Simulation summary

Compound; Space group; Theory; Remark; Result
NbTaScLuO8; P2; PBE; doubtful: it includes the strain energy of another functional's geometry; formation energy per atom -3.13 eV per atom
Ba2SbVO6; Pm; HSEsol; -; calculated bandgap energy 0.00 eV